Calculations on neutral antisite In on the Ti sublattice in AgIn3Ti4 (space group I4/mmm, No. 139) (32-atom cell, chemical potentials of the pure elements) with r²SCAN+SOC (remark: doubtful: it includes the strain energy of another functional's geometry) yield a formation energy of 0.5 eV.

With r²SCAN+rVV10, we obtain for a neutral Al vacancy (next to 5 Al, 8 Fe and 1 Ta) in TaFe4Al3 (space group P4/mmm) (32-atom cell, from the pure elements) (remark: doubtful: it includes the strain energy of another functional's geometry) a formation energy of 3.0 eV.

Calculations on the neutral Si vacancy (10-fold site) in NiSi4Zr4 (space group C2/m, No. 12) (27-atom cell, chemical potentials of the pure elements) with r²SCAN+SOC (remark: doubtful: it includes the strain energy of another functional's geometry) yield a formation energy of 3.3 eV.

Calculations on the neutral Al vacancy in AlAu2Pd3 (space group C2/m, No. 12) (36-atom cell, chemical potentials of the pure elements) with hybrid DFT (HSE06) (remark: doubtful: it includes the strain energy of another functional's geometry) yield a formation energy of 3.4 eV.

Calculations on a neutral Ag vacancy (site 1 of 2) in Mg5LaAg4 (space group P4/mmm) (40-atom cell, from the pure elements) with SevenNet-l3i5 (machine-learned potential) (remark: doubtful: it relaxed to a cell whose proportions differ from the given one's by over 8%) yield a formation energy of 0.8 eV.

With DFT-PBEsol, we obtain for the neutral Ag vacancy in AgAuSn (space group F-43m, No. 216) (24-atom cell, chemical potentials of the pure elements) a formation energy of 0.5 eV.

Calculations on the neutral W vacancy in WZn6 (space group Fm-3m, No. 225) (28-atom supercell, Zn-rich conditions) with hybrid DFT (HSE06) (remark: doubtful: it includes the strain energy of another functional's geometry) yield a formation energy of 2.6 eV.

With r²SCAN+SOC, we obtain for a neutral Ta-on-In antisite in Ta3In (space group Pm-3n) (32-atom cell, Ta-rich) a formation energy of -0.9 eV.

With DFT (LDA), we obtain for the neutral Ga vacancy (next to 3 As and 1 P) in AsGa3P2 (space group Pmn2_1, No. 31) (24-atom cell, chemical potentials of the pure elements) (remark: doubtful: it includes the strain energy of another functional's geometry) a formation energy of 3.7 eV.

Calculations on a neutral N interstitial in Cu8In3Sn (space group Cm) (36-atom cell, from the pure elements) with DFT-PBEsol yield a formation energy of 2.3 eV.

With hybrid DFT (HSE06), we obtain for a neutral Ca vacancy in CaY2AlO (space group P4/mmm) (30-atom cell, from the pure elements) (remark: doubtful: it includes the strain energy of another functional's geometry) a formation energy of 0.4 eV.

Calculations on a neutral native O interstitial in La2OSn2Y2 (space group I4/mmm, No. 139) (35-atom cell, chemical potentials of the pure elements) with MACE-MPA-0 (machine-learned potential) yield a formation energy of -4.9 eV.

Calculations on the neutral S vacancy (site 6 of 7) in Cd5S7SeZn3 (space group P3m1, No. 156) (48-atom cell, chemical potentials of the pure elements) with hybrid DFT (HSE06) (remark: doubtful: it includes the strain energy of another functional's geometry) yield a formation energy of 2.7 eV.

Calculations on a neutral H interstitial in SrIn4Ga3 (space group P4/mmm) (32-atom cell, from the pure elements) with DFT (r2SCAN) yield a formation energy of 0.8 eV.

Calculations on a neutral Ag vacancy in Ag4Cu (space group C2/m) (30-atom cell, Cu-rich) with r²SCAN+D4 yield a formation energy of 1.1 eV.

Calculations on the neutral O vacancy (6-fold site) in Ba2CuO6W (space group I4/mmm, No. 139) (30-atom cell, chemical potentials of the pure elements) with r²SCAN+D3(BJ)-ATM (remark: doubtful: it includes the strain energy of another functional's geometry) yield a formation energy of 3.4 eV.

Calculations on a neutral Te vacancy in NaInSeTe (space group Cc) (32-atom cell, from the pure elements) with DFT-PBEsol yield a formation energy of 1.2 eV.

Calculations on a neutral La vacancy in LaIrIn4 (space group Pmma) (24-atom cell, from the pure elements) with TM (remark: doubtful: it includes the strain energy of another functional's geometry) yield a formation energy of 3.3 eV.

Calculations on the neutral Si vacancy (site 4 of 11) in CGe4Si11 (space group Cm, No. 8) (32-atom cell, chemical potentials of the pure elements) with PET-MAD-S 1.6 (machine-learned potential) yield a formation energy of 3.0 eV.

With DFT-PBEsol, we obtain for the neutral Ta vacancy in MoP4Ta2W (space group P-6m2, No. 187) (32-atom cell, chemical potentials of the pure elements) a formation energy of 3.2 eV.

With r²SCAN+D4, we obtain for neutral antisite Mg on the Ba sublattice in BaMgSi (space group Pnma, No. 62) (24-atom cell, chemical potentials of the pure elements) (remark: doubtful: it includes the strain energy of another functional's geometry) a formation energy of 1.4 eV.

With hybrid DFT (HSE06), we obtain for neutral antisite Cu on the Te sublattice (next to 2 Co and 2 Cu) in Co3Cu3Te8 (space group R-3m, No. 166) (28-atom cell, chemical potentials of the pure elements) (remark: doubtful: it includes the strain energy of another functional's geometry) a formation energy of 2.0 eV.

Calculations on neutral antisite Pt on the P sublattice in BaP2Pt (space group P2/m, No. 10) (32-atom cell, chemical potentials of the pure elements) with hybrid DFT (HSE06) (remark: doubtful: it includes the strain energy of another functional's geometry) yield a formation energy of 1.1 eV.

Calculations on a neutral Ag vacancy in MgPtPdAg (space group Pmmm) (32-atom cell, from the pure elements) with SOGGA11 (remark: doubtful: it includes the strain energy of another functional's geometry) yield a formation energy of 1.2 eV.

Calculations on the neutral S vacancy (site 4 of 5) in a sheet of Mo2S10W3 (30-atom cell, chemical potentials of the pure elements) with hybrid DFT (HSE06) yield a formation energy of 3.1 eV.

With mBEEF, we obtain for the neutral As vacancy (site 3 of 7) in Al2As7GaIn4 (space group P1, No. 1) (28-atom cell, chemical potentials of the pure elements) (remark: doubtful: it includes the strain energy of another functional's geometry) a formation energy of 3.9 eV.

Calculations on a neutral Y-on-Al antisite in Y2ZnAl (space group P4/mmm) (32-atom cell, from the pure elements) with DFT-PBEsol yield a formation energy of 2.0 eV.

Calculations on the neutral Sn vacancy (5-fold site) in stannous chloride (space group C2/m, No. 12) (27-atom supercell, Cl-rich conditions) with hybrid DFT (HSE06) (remark: doubtful: it includes the strain energy of another functional's geometry) yield a formation energy of -2.4 eV.

Calculations on a neutral native Ca interstitial in Ca3IrSn3 (space group P-1, No. 2) (28-atom cell, chemical potentials of the pure elements) with PET-OMat-S (machine-learned potential) yield a formation energy of 1.1 eV.

Calculations on the neutral O vacancy in Bi2IO4Pr (space group P4/mmm, No. 123) (32-atom cell, chemical potentials of the pure elements) with DFT (r2SCAN) (remark: doubtful: it includes the strain energy of another functional's geometry) yield a formation energy of 4.1 eV.

Calculations on the neutral Rb vacancy in H6MnNaRb2 (space group P-3m1, No. 164) (60-atom cell, chemical potentials of the pure elements) with PET-OMat-S+D3(BJ) (machine-learned potential) yield a formation energy of 1.2 eV.

Calculations on the neutral He vacancy in CaF6He2Zr (space group Fm-3m, No. 225) (40-atom cell, chemical potentials of the pure elements) with DFT (r2SCAN) yield a formation energy of 0.0 eV.